Calculated properties

When a surface Ir atom (bonded to O and 9 Ir, and to Si of the adsorbate; 1.2 Å below the adsorbate-free surface's top heavy atom) beside intact adsorbed SiHCl3 on Ir(111) with one fcc-bound O atom per four top-layer Ir atoms (2×2 periodicity) (coverage 0.98 per nm²) is calculated with r2SCAN ΔSCF on r2SCAN+rVV10 geometries (remark: its lab check passed, but had no case like this; partly dissociated, with a bond stretched by over 18%; at best metastable, as a reacted form is lower), the EB(Ir 4f7/2) (EF = 0, calibrated to one experimental line) is 60.68 eV, the Ir 4f7/2 CLS relative to the substrate component is -0.12 eV, the initial-state Ir 4f7/2 chemical shift referenced to the substrate signal is -0.31 eV and the Ir 4f7/2 XPS shift due to final-state effects, measured from the substrate's own peak is 0.19 eV.